Simulation summary

crystal, symmetry, method, mean distance from the K site to its 6 nearest neighbours [Å]
Cs2KInI4, P2/m, DFT (r2SCAN), 3.578
K5H4F, C2/m, hybrid DFT (HSE06), 2.800
Na₂KGd₃S₆, "C2/m, #12", DFT-PBEsol, 3.038
ordered Na₀.₄K₀.₆Br, "C2/m, #12", DFT (r2SCAN), 3.249